Computed values

Task: estimate the r2SCAN meta-GGA result for one H sitting in an O vacancy of amorphous In-Zn oxide having In:Zn = 1:2 (charge -1, H coordinated by 2 Zn (1.63 Å, 1.70 Å), nearest-neighbour O of H at 2.48 Å) (remark: a learned potential made the glass; this method's wavenumbers just missed their lab check).
Answer: highest harmonic wavenumber of H 1539 cm-1 and H Bader charge -0.45 e

Task: estimate the r2SCAN meta-GGA result for H_i in a-InGaZnO$_4$ (charge -1, with H bonded to In at 1.83 Å, Zn at 2.02 Å, In at 2.17 Å, and 2.31 Å from the nearest O) (remark: a learned potential made the glass; this method's wavenumbers just missed their lab check).
Answer: highest harmonic wavenumber of H 1546 cm-1 and H Bader charge -0.48 e

Q: What does r2SCAN meta-GGA give for interstitial H in amorphous Ga-Zn oxide (Ga:Zn = 2:1) (charge -1, with H bonded to Ga at 1.58 Å, Ga at 1.86 Å, and 2.42 Å from the nearest O) (remark: a learned potential made the glass; this method's wavenumbers just missed their lab check)?
A: The highest harmonic wavenumber of H is 1910 cm-1 and the H Bader charge is -0.46 e.

Task: estimate the r2SCAN meta-GGA result for one H sitting in an O vacancy of amorphous In-Ga oxide having In:Ga = 1:2 (Ga–H configuration (1.59 Å), 2.56 Å between H and the closest O, charge state q = +1) (remark: a learned potential made the glass; this method's wavenumbers just missed their lab check).
Answer: highest harmonic wavenumber of H 1729 cm-1 and H Bader charge -0.45 e

Task: estimate the r2SCAN meta-GGA result for interstitial H in amorphous In-Ga oxide (In:Ga = 1:1) (charge -1, with H bonded to Ga at 1.64 Å, In at 1.80 Å, and 2.31 Å from the nearest O) (remark: a learned potential made the glass; this method's wavenumbers just missed their lab check).
Answer: highest harmonic wavenumber of H 2031 cm-1 and H Bader charge -0.45 e

Q: What does r2SCAN meta-GGA give for a-In-Ga-Zn-O (In:Ga:Zn = 2:1:1) containing an H_i defect (charge -1, H coordinated by 2 In (1.75 Å, 2.08 Å), nearest-neighbour O of H at 2.25 Å) (remark: a learned potential made the glass; this method's wavenumbers just missed their lab check)?
A: The highest harmonic wavenumber of H is 1758 cm-1 and the H Bader charge is -0.42 e.

Task: estimate the r2SCAN meta-GGA result for a-In-Ga-O (In:Ga = 3:1) containing an H_i defect (charge -1, H coordinated by 2 In (1.89 Å, 1.97 Å), nearest-neighbour O of H at 2.52 Å) (remark: a learned potential made the glass; this method's wavenumbers just missed their lab check).
Answer: highest harmonic wavenumber of H 1484 cm-1 and H Bader charge -0.46 e

Q: What does r2SCAN meta-GGA give for substitutional hydrogen on an oxygen site, H_O, in amorphous indium gallium zinc oxide (In:Ga:Zn = 1:3:2) (Ga–H configuration (1.53 Å), 2.53 Å between H and the closest O, charge state q = -1) (remark: a learned potential made the glass; this method's wavenumbers just missed their lab check)?
A: The highest harmonic wavenumber of H is 2074 cm-1 and the H Bader charge is -0.37 e.

Q: What does r2SCAN meta-GGA give for substitutional hydrogen on an oxygen site, H_O, in amorphous indium gallium zinc oxide (In:Ga:Zn = 3:1:1) (charge +1, H coordinated by 2 In (1.82 Å, 1.93 Å), nearest-neighbour O of H at 2.64 Å) (remark: a learned potential made the glass; this method's wavenumbers just missed their lab check)?
A: The highest harmonic wavenumber of H is 1630 cm-1 and the H Bader charge is -0.44 e.

Q: What does r2SCAN meta-GGA give for a-In-Ga-Zn-O (In:Ga:Zn = 1:1:4) containing an H_i defect (charge -1, H coordinated by 2 Zn (1.65 Å, 2.03 Å), nearest-neighbour O of H at 2.49 Å) (remark: a learned potential made the glass; this method's wavenumbers just missed their lab check)?
A: The highest harmonic wavenumber of H is 1484 cm-1 and the H Bader charge is -0.47 e.

Task: estimate the r2SCAN meta-GGA result for an O vacancy holding one H in amorphous In-Zn oxide (In:Zn = 1:1) (charge -1, with H bonded to In at 1.80 Å, In at 2.03 Å, and 2.64 Å from the nearest O) (remark: a learned potential made the glass; this method's wavenumbers just missed their lab check).
Answer: highest harmonic wavenumber of H 1648 cm-1 and H Bader charge -0.44 e